Computed values

Q: What does r2SCAN give for MgBi2ZrO6 [R-3]?
A: The calculated density is 7.633 g/cm³, the mean nearest-neighbour distance is 2.161 Å, the lattice parameter a is 5.754 Å, the lattice parameter c is 14.33 Å and the ⟨d⟩ from the Mg site to its 6 NNs is 2.125 Å.

Q: What does PET-OMAD-S (machine-learned potential) give for PtPdGe4 [P4/mmm] (on the lattice of PtPdSn4) (remark: without LO-TO splitting)?
A: The top zone-centre optical mode is 109 cm^-1.

Q: What does PBEsol give for Ga₂MgSiN₄ [I-42m] (-3% equibiaxial strain in (001)) (remark: without LO-TO splitting)?
A: The top zone-centre optical mode is 816 cm^-1.

Q: What does PBEsol give for GaZn₂Ir₆Hf₃ [Immm]?
A: The heat of formation is -0.71 eV/atom.

Q: What does r2SCAN+D3(BJ) give for TiZrSe₄ [P2/m] (-1% [010] uniaxial strain) (remark: without LO-TO splitting)?
A: The top zone-centre optical mode is 291 cm^-1.

Task: estimate the PBEsol result for SrAlInSnO6 [R3].
Answer: lowest q = 0 optical phonon frequency ν_opt (minus sign if imaginary) 103.1 cm^-1, direction-averaged optical dielectric constant 3.491, orientationally averaged refractive index in the long-wavelength limit 1.869 and n_e − n_o -0.191

Q: What does MACE-MPA-0 (machine-learned potential) give for Ga₂ZnAuLa [I-4m2]?
A: The heat of formation is -0.62 eV/atom.

Q: What does r2SCAN give for monoclinic NbAlO₄ [C2/m] ((001) plane strained biaxially by +2%, remaining dimensions unchanged) (remark: without LO-TO splitting)?
A: The top zone-centre optical mode is 911 cm^-1.

Task: estimate the PBEsol result for VLaNaO₄ [P4/nmm] (remark: not the ground state).
Answer: transverse wave speed c_T in a polycrystalline solid 3.068 km s⁻¹ and Debye temperature from elastic constants 440.1 K

Task: estimate the PBEsol result for AlYO₂S [P4mm].
Answer: calculated VBM–CBM gap 3.40 eV

Q: What does HSE06 give for zinc-blende CdO (at a pressure of 9 GPa)?
A: The calculated VBM–CBM gap is 1.01 eV.
In the lab, CdO (rock-salt, Fm-3m) at ambient pressure shows a band gap of 0.8 eV (298 K, indirect).

Task: estimate the r2SCAN result for In₆Hf [Fm-3m].
Answer: N(E) within ~0.2 eV of E_F 0.438 states/eV per atom

Task: estimate the SG4 result for Al₆N₃PAs₂ [P31m].
Answer: mean atomic volume 15.4 Å³ per atom

Q: What does PBEsol give for Ga₃CuP₂Se₂ [P-4m2]?
A: The lowest q = 0 optical phonon frequency ν_opt (minus sign if imaginary) is 57.22 cm^-1, the Tr(κ_L)/3 at 300 K is 12.16 W/m-K, the in-plane (⊥ c) lattice thermal conductivity at 300 K is 14.12 W/m-K, the c-axis κ_lat at 300 K is 8.252 W/m-K and the isotopically pure lattice thermal conductivity κ_pure at 300 K, averaged over x, y and z is 12.45 W/m-K.

Task: estimate the PBEsol result for CrRb₃O₃F₃ [R3].
Answer: lowest q = 0 optical phonon frequency ν_opt (minus sign if imaginary) 60.03 cm^-1

Q: What does PBEsol give for Ga₃ZnTa₂ [R-3m]?
A: The intrinsic resistivity at 300 K is 16.9 micro-ohm cm.